When a Zn atom (bonded to 4 O and 1 H; to 4 O without the defect; 1.94 Å from the defect) at an O vacancy holding one H (charge -1; as H on metal; the missing O was bonded to 1 In, 2 Ga and 1 Zn; nearest metals Zn at 1.6 Å, In at 2.0 Å, Ga at 2.3 Å, In at 3.2 Å and Ga at 3.4 Å) in low-density amorphous InGaZnO4 (5.24 g/cm³) is calculated with HSE06 on r2SCAN geometries (remark: such values missed their lab check; a learned potential made the glass; it may ionize in a larger cell; metals trap two of the electrons, and in HSE06 such forms are almost never as stable as charge +1), the ⁶⁷Zn NQCC (C_Q) is 39.5 MHz.